Simulation summary

Formula; Symmetry; Case; Method; Atomic volume [Å³ per atom]
Cs2ZrI6; Fm-3m; +0.8% biaxial strain in the (001) plane; PET-OMAD-S (machine-learned potential); 42.6
HfTiS4; I-4m2; +1.5% (100) biaxial strain; DFT (r2SCAN); 22.4